First-principles data

compound; symmetry; system; functional; remark; result
the gas-phase dissociative ionization e⁻ + InBr2I → InBr2⁺ + I + 2 e⁻; -; -; ωB97M-V//ωB97X-D3(BJ); not checked against measurements; thermochemical threshold energy at 0 K 10.32 eV
gaseous Mo(cod)⁻; -; doublet, anion of: (1,5-cyclooctadiene)molybdenum; r²SCAN-D4//ωB97X-D3(BJ); a ground state's spin is unsure; electronic energy of the quartet relative to the doublet 0.00 eV
clean ruthenium (0001) surface; -; full inhibitor layer of 1,3-diisopropylimidazol-2-ylidene (bound by IiPr → C9H15N2* + ½ H2), 1.57 nm² slab cell, inhibitor loading 1.9 molecules/nm²; r²SCAN+rVV10; this method missed its lab check on layers' densities and losses; "mean reaction energy per molecule -2.22 eV; reaction energy of putting back the most weakly held molecule -1.43 eV"
In-Ga-Zn oxide (amorphous, 3:1:2 metal atomic ratio); -; "Ga atom (bonded to 5 O; 2.38 Å from the defect) at an O vacancy holding one H (charge -1; as H on metal; the missing O was bonded to 2 In and 1 Ga; nearest metals In at 2.0 Å, In at 2.3 Å, Ga at 2.4 Å, Ga at 3.0 Å and Zn at 3.5 Å)"; HSE06 on r²SCAN geometries; "such values missed their lab check; a learned potential made the glass; metals trap two of the electrons, and in HSE06 such forms are almost never as stable as charge +1"; quadrupole coupling C_Q of ⁷¹Ga 21.8 MHz
hydroxylated α-Al2O3(0001), with 15.3 bridging OH per nm²; -; "band of the O-H stretch of OH bonded to two Al (the higher in wavenumber of 2 such; 3 modes per cell) at the reacting site before the step O-H* + SiMe3Cl → O-SiMe3* + HCl, 1.4 nm² cell"; HSE06-D3(BJ); not checked against measurements; infrared intensity (per cell, field normal to the surface) 52 km/mol
wurtzite-structure ZnO with 75% of its cation sites occupied by Mg; -; unstressed, disorder represented by a single Mg36Zn12O48 quasirandom cell; HSE; the same calculation in r2SCAN+rVV10 missed its lab check; "optical permittivity perpendicular to c 2.93; optical permittivity along c 3.00"
alpha-quartz SiO2; P3221; C on Si's site next to N on O's site, charge -1, C1 symmetry; r²SCAN; the structure may be metastable in r2SCAN; "bond length C-N (at the defect) 1.322 Å; net spin moment 0 μB"
tetragonal (P42/nmc) HfO2 with Sr on 6.25% of the cation sites and compensating vacancies on 3.12% of the O sites, with the dopants filling adjacent cation planes in turn, normal to the polar phase's c axis; -; stress-free, Hf30Sr2O62 cell; r²SCAN+rVV10; the tetragonal cell is distorted, and is tetragonal only on average; volume per cation site 33.48 Å³
amorphous In-Ga-O with In:Ga = 1:1; -; "O atom (bonded to 3 In and 1 Ga; 3.37 Å from the defect) at interstitial H (charge +1; as a hydroxyl; nearest metals Ga at 2.4 Å, Ga at 2.5 Å, In at 2.5 Å, In at 2.6 Å and Ga at 3.1 Å)"; HSE06 on r²SCAN geometries; "such values missed their lab check; a learned potential made the glass"; quadrupole coupling C_Q of ¹⁷O -3.15 MHz
gas-phase reaction InMe2(O2CH) → InMe2 + O2CH; -; -; ωB97M-V//PBE0-D3(BJ); not checked against measurements; "bond dissociation enthalpy at 298 K 459.7 kJ/mol; Gibbs energy of reaction at 298 K and 1 bar 406 kJ/mol; Gibbs energy of reaction at 500 K and 1 bar 368 kJ/mol; Gibbs energy of reaction at 700 K and 1 bar 330 kJ/mol"
adsorbate-free Al(111); -; "N atom (in C2H6N; bonded to 2 C, and to Al of the surface) of the adsorbed product of the step SiMe3(NMe2) → SiMe3* + NMe2*, adsorption density 0.91 nm⁻²"; r²SCAN ΔSCF on r²SCAN+rVV10 geometries; "not checked against measurements; the product may have lower forms"; "core-level N 1s binding-energy shift (relative to N bonded to 2 C and Si in gaseous SiMe3(NMe2), after adding the adsorbate-free surface's work function) -2.25 eV; initial-state part of the N 1s shift (relative to N bonded to 2 C and Si in gaseous SiMe3(NMe2), after adding the adsorbate-free surface's work function) 0.47 eV; final-state (screening) part of the N 1s shift (relative to N bonded to 2 C and Si in gaseous SiMe3(NMe2), after adding the adsorbate-free surface's work function) -2.72 eV"
wurtzite InN; P63mc; P on In's site, charge +2, no free-carrier scattering, 1e20 defects/cm³, averaged over directions; r²SCAN + T-matrix and Boltzmann transport; "this method missed its lab check on dopants that give free carriers; the defect's scattering is probably a little low"; "lattice thermal conductivity at 300 K (free paths limited by boundaries to 20 nm) 8.71 W/(m K); lattice thermal conductivity at 300 K (free paths limited by boundaries to 100 nm) 17.8 W/(m K); lattice thermal conductivity at 300 K (free paths limited by boundaries to 1000 nm) 33.7 W/(m K)"
reduced-density amorphous InGaZnO4 (ρ = 5.53 g cm⁻³); -; "O atom (bonded to 1 In, 2 Ga and 1 Zn; 3.62 Å from the defect) at interstitial H (charge +1; as a hydroxyl; nearest metals In at 2.6 Å, Ga at 2.6 Å, In at 3.0 Å, Ga at 3.0 Å and Zn at 3.5 Å)"; HSE06 on r²SCAN geometries; "such values missed their lab check; a learned potential made the glass; includes a lasting rearrangement of the glass"; quadrupole coupling C_Q of ¹⁷O -3.53 MHz
loss of one I atom from adsorbed AlHI2 to the Al/Co-terminated CoAl(110) surface, leaving AlHI* and I*; -; -; rev-vdW-DF2; "this method missed its lab check; an adsorbate has partly split; the barrier may be too low, as DFT didn't follow the whole path"; activation barrier from the adsorbed reactant 0.21 eV
amorphous HfO2 surface bearing 6.7 OH groups per nm²; -; "reaction O-H* + Hf(MeCp)2Me2 → O-Hf(MeCp)Me2* + MeCpH (Hf(MeCp)2Me2 = dimethylbis(methylcyclopentadienyl)hafnium) at a full inhibitor layer of bis(dimethylamino)dimethylsilane (bound by SiMe2(NMe2)2 + H* → SiC4H12N* + C2H7N; 1.7 per nm²), surface cell area 1.19 nm², p = 10 Pa"; transition-state theory on optB88-vdW//r²SCAN+rVV10; "not checked against measurements; a higher saddle may lie on the way; a surface atom is drawn up, over an unknown barrier; an unconfirmed saddle; crowded by its periodic images; one patch of a glass that a learned potential made; with estimated vibrations"; log10 of the rate constant of the reaction from the adsorbed state in s⁻¹ (250 °C) -16.7
single-layer SnS sheet with the SnS-type lattice; -; in a form with the polar displacement along the diagonal, on its own relaxed lattice; GGA-PBEsol; not checked against measurements; energy relative to the polar form 0.65 meV per 4-atom cell
gas-phase dissociative electron attachment e⁻ + hfac → CF3C(O)CHCO + CF3⁻; -; parent molecule: the neutral radical of the hexafluoroacetylacetonato ligand; r²SCAN-D4//ωB97X-D3(BJ); not checked against measurements; thermochemical threshold energy at 0 K -0.64 eV
loss of neutral NO on electron ionization of gas-phase Co(NO) to leave Co⁺ and 2 free electrons; -; -; r²SCAN-D4//ωB97X-D3(BJ); "not checked against measurements; a ground state's spin is unsure; lacks the spin-orbit correction"; thermochemical threshold energy at 0 K 9.83 eV
Re on W's site in free-standing monolayer 2H-WTe2; -; -; HSE; "a hybrid suits the metal reservoir poorly; not checked against measurements"; formation energy when neutral (from hcp Re and bcc W) 0.83 eV
strontium-doped ZrO2 in the polar Pca2_1 phase, Sr on 3.12% of cation sites with compensating V_O on 1.56% of O sites; -; biaxially strained (-3%) (111) film, single Zr31SrO63 SQS, coherent polarization reversal, O-crossing path through Pbcm (cation planes traversed); GGA-PBEsol; not checked against measurements; "switching barrier 105.9 meV per formula unit; energy of the reversed state relative to the start, with the dopants left in place -2.3 meV per formula unit; spontaneous polarization (half the charge switched along c) 62.3 μC/cm²"
reaction Al(CH3CH(CH3)O)(N(CH3)2)* → Al(CH3CH(CH3)O)* + N(CH3)2* on Al-terminated Al3Ti(110); -; -; rev-vdW-DF2; this method missed its lab check; activation barrier from the adsorbed reactant 1.12 eV
amorphous Si3N4 with 4.3 NH2 and 4.3 NH per 100 Å² of surface; -; "reaction N-H* + Ru(EtCp)2 → N-Ru(EtCp)* + EtCpH (Ru(EtCp)2 = bis(ethylcyclopentadienyl)ruthenium) at a full inhibitor layer of pivalic acid (bound by tBuCOOH + NH2* → C5H9O2* + NH3; 3.4 per nm²), less one molecule per cell,, 1.16 nm² supercell"; rev-vdW-DF2//r²SCAN+rVV10; "not checked against measurements; a higher saddle may lie on the way; its edge-sharing tetrahedra may be unusually reactive; one patch of a glass that a learned potential made; the slab has a lower form"; "transition-state energy (relative to the separated reactants) 3.46 eV; activation barrier (from the adsorbed state) 4.20 eV; shift of the transition-state energy by the inhibitor (inhibited less uninhibited surface, each at its best site) 1.84 eV"
diamond cubic Si; Fd-3m; In on Si's site next to In on Si's site, charge -1, spin 1/2, about D3d symmetry, nucleus: In with 3 Si at 2.51 Å and 1 In at 2.78 Å, part of the defect and with the most spin, mean of 2 alike; HSE; -; "net spin on the atom (in its Voronoi cell) 0.257 electrons; net s spin on the atom (in its PAW sphere) 0.012 electrons; net p spin on the atom (in its PAW sphere) 0.251 electrons; net d spin on the atom (in its PAW sphere) 0.013 electrons"
hydrogen interstitial (H_i) in amorphous In2O3; -; charge state -1, H bonded to two In atoms (1.83 and 2.23 Å), closest O 2.67 Å away from H; r²SCAN; "a learned potential made the glass; this method's wavenumbers just missed their lab check"; "highest harmonic wavenumber of H 1419 cm-1; Bader charge of H -0.45 e"